Computed values

rhombohedral LaBa₂SbO₆ (R3̄)
functional: GGA-PBEsol
high-frequency dielectric constant: 4.41
wavenumber of the lowest optical phonon at the Γ point: 37 1/cm
highest Γ-point phonon frequency including LO–TO splitting: 699 1/cm
mean infrared-active phonon frequency: 123 1/cm